ordered Sc0.5In0.5N in R-3m was studied in vdW-DF-cx (remark: doubtful: it includes the strain energy of another functional's geometry), where its E_form equals -1.18 eV atom⁻¹.
D022 hafnium trialuminide in I4/mmm was studied in PET-OMat-S (machine-learned potential), where its E_form equals -0.37 eV atom⁻¹.
In2GaP2As in I-4m2 was studied in PBEsol, where its E_form equals -0.23 eV atom⁻¹.
Within LDA, TiTaWAl5 in P4/mmm (remark: doubtful: it includes the strain energy of another functional's geometry) is found to have an E_form of -0.22 eV atom⁻¹.
Rb2PdF6 in Fm-3m was studied in r2SCAN+rVV10 (remark: doubtful: it includes the strain energy of another functional's geometry), where its E_form equals -2.38 eV atom⁻¹.
YInN2 in P-4m2 was studied in LDA, where its E_form equals -0.98 eV atom⁻¹.
copper dialuminide (CuAl2) in P-3m1 was studied in PET-OMat-S (machine-learned potential), where its E_form equals -0.11 eV atom⁻¹. Measurements on CuAl2 (I4/mcm) find a formation enthalpy of -9.75 kcal/mol, or -0.141 eV/atom (298 K).
TiMoN in P3m1 was studied in RPBE (remark: doubtful: it includes the strain energy of another functional's geometry), where its E_form equals -0.86 eV atom⁻¹.
TiTa2N3 in P-6m2 was studied in PBE, where its E_form equals -1.48 eV atom⁻¹.
Within r2SCAN, HfVGe2 in P4/mmm (remark: not the ground state; doubtful) is found to have an E_form of -0.23 eV atom⁻¹.
Nb3Sb in Pm-3n was studied in r2SCAN, where its E_form equals -0.37 eV atom⁻¹.
ordered Cd0.5Hg0.5Se in P3m1 was studied in r2SCAN, where its E_form equals -0.49 eV atom⁻¹.
Within LDA, TaMoN in P4/nmm is found to have an E_form of -1.06 eV atom⁻¹.
Within PBEsol, K2CaMgF6 in Fm-3m is found to have an E_form of -3.39 eV atom⁻¹.
TaWN2 in P-6m2 was studied in LDA, where its E_form equals -1.02 eV atom⁻¹.
Within PBE, CaScSiH in P-6m2 is found to have an E_form of -0.43 eV atom⁻¹.
Within LDA, SrAg2Sn2 in I4/mmm is found to have an E_form of -0.42 eV atom⁻¹.
Ga2NP in P-4m2 was studied in LDA, where its E_form equals -0.35 eV atom⁻¹.
Within PBEsol, Zr2TaSbN4 in P-6m2 is found to have an E_form of -0.99 eV atom⁻¹.
Within SevenNet-l3i5 (machine-learned potential), TaNbN in P3m1 is found to have an E_form of -0.81 eV atom⁻¹.
AlB2-type vanadium diboride was studied in PBEsol, where its E_form equals -0.80 eV atom⁻¹. In experiments on it, the formation enthalpy is -48.7 kcal/mol, or -0.704 eV/atom (298 K).
Within rev-vdW-DF2, Heusler LiAg2Sn in Fm-3m is found to have an E_form of -0.17 eV atom⁻¹.
ordered NiGe0.5Si0.5 in Pmm2 was studied in PBE (remark: doubtful: it includes the strain energy of another functional's geometry), where its E_form equals -0.28 eV atom⁻¹.
InCu2Sn in P-6m2 was studied in PBEsol, where its E_form equals -0.02 eV atom⁻¹.